{"compound": "CaScSb", "space_group": "I4/mmm, #139", "system": "(100) surface plane, t_film = 4.5 Å", "method": "DFT (r2SCAN)", "surface energy σ [J/m^2]": 0.94}
{"compound": "Rb2CaThSe4", "space_group": "P2/m", "system": "neutral Th vacancy, 32-atom cell", "method": "DFT-PBEsol", "total spin magnetic moment of the cell [μ_B]": 3.997, "maximum local spin moment [μ_B]": 0.620}
{"compound": "Hf2Zr2SiC2", "space_group": "Cmcm", "method": "DFT (r2SCAN)", "transverse wave speed cT in a polycrystalline solid [km s⁻¹]": 3.485, "θD from the mean sound velocity [K]": 458.8}
{"compound": "W2MoVSe8", "space_group": "Pmm2", "method": "v2-sregTM", "remark": "doubtful: a missing or small moment may come from starting with too little spin, or none", "DOS within ~0.4 eV of EF [states/eV per atom]": 0.350}